Bi1 Sc2 Se1 (Pmmn) / r²SCAN / bulk modulus: 73 GPa
C$_{16}$H$_{20}$Te$_{2}$ (P-1) / HSE06+D3(BJ) / bulk modulus: 11 GPa
Fe3 Mn2 Pt5 (P4/mmm) / r²SCAN (remark: not the ground state) / bulk modulus: 200 GPa
In2 Lu1 (P6/mmm) / GGA-PBEsol / bulk modulus: 68 GPa
Cd1 Mg1 Se1 Te1 (Pmn2$_{1}$) / GGA-PBEsol / bulk modulus: 43 GPa
Al1 Ga1 In1 N3 (I2$_{1}$2$_{1}$2$_{1}$) / MACE-MPA-0 (machine-learned potential) / bulk modulus: 160 GPa
As1 Ga5 In1 P5 (P3m1) / PET-MAD-S 1.6 (machine-learned potential) / bulk modulus: 73 GPa
Ba2Cu2ZnO2S2 (I4/mmm) / GGA-PBEsol / bulk modulus: 84 GPa
Mo3 Ta3 W2 (Pmmm) / EAM (force field) / bulk modulus: 245 GPa
As1 Ga5 N4 (R3m) / PET-MAD-S 1.6 (machine-learned potential) / bulk modulus: 146 GPa
Al2 S1 Se1 (R3m) / PET-OMat-S+D3(BJ) (machine-learned potential) / bulk modulus: 31 GPa
B2PSb (I-42d), on the lattice of B2PAs / r²SCAN / bulk modulus: 226 GPa